First-principles data

compound	symmetry	case	method	remark	result
NF3 adsorbed on bare Ti(0001)	-	coverage 0.84 per nm², intact	r2SCAN+rVV10	this method missed its lab check; the slab's magnetism is unchecked; the slab's magnetism is probably much exaggerated; at best metastable, as a reacted form is lower in r2SCAN+rVV10	adsorption energy E_ads (negative = exothermic) -0.30 eV
otherwise H-covered Si(001)-2×1, with its top layer of Ge	-	band of the symmetric Ge-B stretch of BH2 bonded to two Ge (one mode per cell) at the reacting site after the step B2H6(g) → BH3* + BH3(g) (at the two atoms of one dimer (bare Ge and bare Ge)), 2.4 nm² cell	rev-vdW-DF2	the product may have lower forms	harmonic vibrational wavenumber ν̃ 425 1/cm
surface reaction CH₃NH₂_ads → CH₃NH_ads + H_ads on single-crystal Ru(0001)	-	-	r2SCAN+rVV10//rev-vdW-DF2	the same calculation in rev-vdW-DF2 missed its lab check	activation energy from the adsorbed reactant 1.21 eV; E_TS relative to the gas-phase reactant -0.31 eV
gas-phase reaction Mg(hfac)2 + H2O → Mg(OH)(hfac) + Hhfac	-	hfac: hexafluoroacetylacetonato	ωB97M-V//PBE0-D3(BJ)	not checked against measurements	ΔH_298K for the reaction 157.4 kJ/mol; ΔG_rxn at 298 K and 1 bar 137 kJ/mol; ΔG_rxn at 500 K and 1 bar 120 kJ/mol; ΔG_rxn at 700 K and 1 bar 103 kJ/mol
amorphous InGaZnO_x (In/Ga/Zn molar ratio 1/1/2)	-	In atom (bonded to 6 O; to 5 O without the defect; 3.82 Å from the defect) at interstitial H (charge -1; as H on metal; nearest metals Zn at 1.5 Å, In at 2.0 Å, In at 3.3 Å, Zn at 3.6 Å and In at 3.7 Å)	HSE06 on r2SCAN geometries	such values missed their lab check, which had only other elements; a learned potential made the glass; usually not the lowest form at this charge; includes a lasting rearrangement of the glass	QCC C_Q for In-115 -285 MHz
surface reaction AlHCl_ads → AlCl_ads + H_ads on single-crystal Cu(111)	-	-	RPBE//rev-vdW-DF2	-	activation energy from the adsorbed reactant 0.04 eV
gas-phase abstraction pathway from Zn(CH₃)₂ + OH to Zn(CH₂)(CH₃) + H₂O	-	-	transition-state theory with Eckart tunneling on PW6B95-D3(BJ)//ωB97X-D3(BJ)	overstated, as the saddle lies below the reactants	log₁₀[k_∞(100 °C)/(cm³ molec⁻¹ s⁻¹)] -10.1; log₁₀[k_∞(200 °C)/(cm³ molec⁻¹ s⁻¹)] -10.4; log₁₀[k_∞(300 °C)/(cm³ molec⁻¹ s⁻¹)] -10.6; log₁₀[k_∞(400 °C)/(cm³ molec⁻¹ s⁻¹)] -10.7
SiOC(CH₃)(CHC(CH₃)(O))* → acac* + Si* on the Mo(110) surface	-	acac: acetylacetonate	r2SCAN+rVV10//rev-vdW-DF2	not checked against measurements	energy of reaction with all species adsorbed separately -1.09 eV
gas-phase dissociative ionization e⁻ + GaH2(NMe2) → GaH2 + NMe2⁺ + 2 e⁻	-	-	CCSD(T)//ωB97X-D3(BJ)	not checked against measurements; a ground state's spin is unsure; the ion is taken intact, though it has a lower isomer	thermochemical reaction threshold ΔE(0 K) 12.51 eV
OH/H₂O-terminated GaN(0001), with OH on 3/4 and H₂O on 1/4 of the topmost Ga atoms	-	reaction O-H* + SiMe3(NMe2) → O-SiMe3* + HNMe2 (SiMe3(NMe2) = (dimethylamino)trimethylsilane), A = 1.05 nm², P = 10 Pa	transition-state theory on rev-vdW-DF2//r2SCAN+rVV10	this method missed its lab check on sticking probabilities; the polar slab has an unscreened field; the saddle may be that of another motion; the slab has a lower form; with estimated vibrations	log10 of the net rate per site in s⁻¹ at 150 °C, ignoring competing reactions -16.3; log10 of the net rate per site in s⁻¹ at 250 °C, ignoring competing reactions -14.1; log10 of the net rate per site in s⁻¹ at 350 °C, ignoring competing reactions -12.6; log10 of the net rate per site in s⁻¹ at 450 °C, ignoring competing reactions -11.6
SiHF* on TiSi₂(131) (C54 phase, Si/Ti termination, cell with a < b < c)	-	-	rev-vdW-DF2	some starts fell apart, so it may be short-lived	q_ads (Bader) -0.44 e; change in work function due to adsorption of one adsorbate per 1.11 nm² 0.39 eV; wavenumber of the stiffest harmonic adsorbate mode 1329 1/cm
amorphous phase of Al₂SiO₅	-	one Ar atom, most favorable site in one cell, center to nearest glass atom 2.56 Å before insertion, shortest contact after insertion 2.73 Å for Ar–O	r2SCAN on r2SCAN+rVV10 geometries	not checked against measurements; a learned potential made the glass	energy of solution from the gas phase (negative if energetically favourable) 0.40 eV
Ge	-	Oᵢ-Vac_Ge, at the measured lattice, charge -1, spin 1/2, about Cs symmetry, nucleus: Ge with 4 Ge at 2.47 to 2.55 Å, 2.55 Å from the atom with the most spin	DD-PBE0 on HSE06 geometries	probably depends on the cell's size; sensitive to the k-mesh; the isotropic part lacks core polarization	⁷³Ge isotropic HF parameter a -28.2 MHz; uniaxial part (A∥ − A_iso)/2 of the Ge-73 hyperfine tensor -1.57 MHz
orthorhombic PtSi	#62	free-standing 0.46 nm diameter [010] nanowire, wire stoichiometry Pt₂Si₂, 4 atoms in the 1D unit cell	r2SCAN meta-GGA	not checked against measurements; the relaxation wasn't fully converged; magnetic here, unlike the bulk, perhaps spuriously	excess energy with respect to bulk at 0 K 1.364 eV atom⁻¹; excess energy normalized by the nominal surface area at 0 K 1.67 J/m^2
monoclinic InGaZnO₄	#10	Vac_O-Al_Ga, with an ordered cation distribution, O site with local environment 1 Ga + 3 In, mean neighbour distance 2.15 Å, net spin moment 1 μB when the charge is +1 and 0 μB when it is 0, in a metastable geometry when it is 0	DD-r2SCAN	one charge is never the lowest (negative U); the pair isn't bound at some charges; such values missed their lab check	emission FWHM at 0 K for hole capture in charge state 0 0.45 eV
O⁻ + Mn channel in DEA to gaseous MnO	-	-	CCSD(T)//ωB97X-D3(BJ)	not checked against measurements; some of this molecule's thresholds have a large triples correction	thermochemical reaction threshold ΔE(0 K) 2.31 eV
SiF₂ on H-terminated Si₀.₅Ge₀.₅(100)-(2×1), with one H per dimer atom	-	coverage 0.82 per nm², reacted: its Si on 1 Ge and 1 Si, inserted into a surface bond, and in the surface 1 Ge-Si bond opened	ωB97M-V//r2SCAN+rVV10	not checked against measurements; one random arrangement of the alloy; other products may be lower	ΔE_ads, reactive, from the gas phase (exothermic < 0) -1.64 eV
reaction Rh(acac)(CO)2(g) + 49/4 O3(g) → Rh(s) + 7 CO2(g) + 5/4 H2(g) + 49/4 O2(g) + 9/4 H2O(g)	-	acac: acetylacetonate	r2SCAN+rVV10//rev-vdW-DF2	this method missed its lab check, putting depositions too far uphill	ΔE_rxn (electronic) -47.24 eV; Gibbs free energy of reaction at 200 °C and 1 bar partial pressure of each gas -53.46 eV; Gibbs free energy of reaction at 300 °C and 1 bar partial pressure of each gas -54.74 eV; Gibbs free energy of reaction at 400 °C and 1 bar partial pressure of each gas -56.00 eV
solid Nb(acac)(OEt)4	-	molecular crystal, space group P21/c, Z = 4 in the primitive cell, hypothetical structure based on the Ta analogue	PBE0-D4//rev-vdW-DF2	the same calculation in rev-vdW-DF2 missed its lab check on differences between like compounds	static sublimation energy without vibrational contributions 110.3 kJ/mol; sublimation enthalpy at 298 K, estimated as the static lattice energy magnitude minus 2RT 105.3 kJ/mol; D4 contribution to ΔE_sub (static) 109.1 kJ/mol
one Ag atom on a free-standing octahedral (1T) HfSe₂ monolayer missing one Se atom from its upper face	-	adsorbed state reached from the upper face, periodic substrate layer of 47 atoms	HSE06+rVV10 on r2SCAN+rVV10 geometries	the spin state depends on the k-mesh	HOMO energy relative to the vacuum level on the atom's side -4.96 eV; energy of the lowest unoccupied state referenced to the atom-side vacuum level -4.67 eV
shorted FeCAP made of (001)-oriented Pca21 ZrO₂ and Zr(0001) electrodes	-	8-cation-layer monodomain film, sharp interfaces, hcp Zr electrodes strained to the film lattice, P referenced to cubic fluorite	PBEsol with a finer k-mesh on r2SCAN+rVV10 geometries	the same calculation in r2SCAN+rVV10 missed its lab check; the electrode is strained by up to 6.2%; an electrode reconstructed; includes any change in the interface's bonding	n-type SBH difference between polarization states (away from minus toward the electrode) -0.20 eV
hydrogenated amorphous silicon carbon nitride (SiCN:H) with 21 at.% H (model composition Si₄₆N₃₂C₂₆H₂₈)	-	one CO2 molecule, most favorable site in one cell, center to nearest glass atom 2.15 Å before insertion, shortest contact after insertion 2.18 Å for O–H	PBE0-D3(BJ) on r2SCAN+rVV10 geometries	not checked against measurements; the glass is a bond-switching model; for the intact gas, which may also react with the glass	energy of solution from the gas phase (negative if energetically favourable) -0.31 eV
potarite (PdHg)	-	r²SCAN geometry	r2SCAN + SOC	-	v_F (Fermi-surface average) 11.1 ×10⁵ m/s
bare RuAl(110)	-	surface Al atom (bonded to 6 Ru and 3 Al, and to 2 C and W of the adsorbate; 0.1 Å below the adsorbate-free surface's top heavy atom) beside intact adsorbed W(CO)6, coverage 1.00 per nm²	PBEsol ΔSCF on r2SCAN+rVV10 geometries	its lab check passed, but had no case like this; its calibration, in a metal, may not carry over; at best metastable, as a reacted form is lower	Al 2p3/2 binding energy (referenced to the Fermi level, calibrated to one measured line) 72.45 eV